Computed values

Formula & Symmetry & System & Method & Remark & Result & observed \\
\hline
zinc-blende BeS & F-43m & -1% biaxial strain in the (110) plane & DSH & - & calculated E$_{gap}$ 4.51 eV & unstrained BeS (F-43m): band gap = 5.5 eV \\
La$_{2}$NiGaC & No. 123 & - & GGA-PBEsol & - & average DOS within approximately ±0.2 eV of the Fermi level 0.880 states/eV per atom; Hill-averaged shear modulus G$_{H}$ 37.52 GPa; Young's modulus (Voigt–Reuss–Hill average) 98.70 GPa; elastic modulus C$_{11}$ 152.1 GPa; elastic modulus C$_{12}$ 43.00 GPa; elastic modulus C$_{13}$ 47.53 GPa & - \\
1T-HfSe2 & P-3m1 & - & rev-vdW-DF2 & without LO-TO splitting & ω$_{max}$(Γ) 214 1/cm & - \\
Mg$_{2}$GeZn$_{2}$O$_{5}$ & No. 160 & on the lattice of Mg2CdZn2O5 & DFT-LDA & - & calculated smallest valence-to-conduction band gap at the same k-point 1.042 eV & - \\
LuWO4 & Cmmm & - & MACE-MPA-0 (machine-learned potential) & without LO-TO splitting & ω$_{max}$(Γ) 761 1/cm & - \\
Be$_{4}$Te$_{3}$O & No. 38 & - & r2SCAN meta-GGA & - & enthalpy of formation -0.62 eV per atom & - \\
Na$_{3}$IF$_{2}$ & No. 164 & - & r2SCAN meta-GGA & doubtful & hole eff. mass (directional harmonic avg.) 0.555 m_e & - \\
W$_{2}$NiSi & No. 123 & - & HSE06 hybrid DFT & - & volume 13.6 Å^3/atom & - \\
RbK4CuSb2 & R-3m & - & PBEsol+D3 & - & hole eff. mass (directional harmonic avg.) 0.818 m_e & - \\
Ba$_{4}$SrAu$_{2}$S$_{7}$O & No. 8 & -1.5% biaxial strain in the (100) plane & r2SCAN meta-GGA & - & volume 26.1 Å^3/atom & - \\
Sc$_{3}$CoAl$_{3}$Si$_{2}$ & No. 189 & - & TM & - & average DOS within approximately ±0.4 eV of the Fermi level 0.343 states/eV per atom & - \\
Na$_{2}$YKI$_{5}$Br & No. 1 & - & r2SCAN meta-GGA & doubtful & hole eff. mass (directional harmonic avg.) 2.310 m_e & - \\
CaAgF4 & I4/mcm & - & GGA-PBEsol & - & min. optical phonon freq. at Γ (imag. as negative) 86.79 1/cm & - \\
TiNi$_{2}$Si$_{2}$ & No. 139 & - & N12 & - & min. optical phonon freq. at Γ (imag. as negative) 170.8 1/cm & - \\
ZrSn$_{2}$Se$_{6}$ & No. 12 & - & DFT-LDA & doubtful: it includes the strain energy of another functional's geometry & enthalpy of formation -0.62 eV per atom & - \\
CuGa3Sb2Se2 & P-4m2 & on the lattice of CuGa3As2Se2 & HSE06 hybrid DFT & - & min. optical phonon freq. at Γ (imag. as negative) 33.35 1/cm & - \\